Calculated properties

[DFT-r2SCAN] rhombohedral PuCo₃ (R3̄m), +0.5% biaxial strain in the (0001) plane: net magnetization = 1.93 μB/atom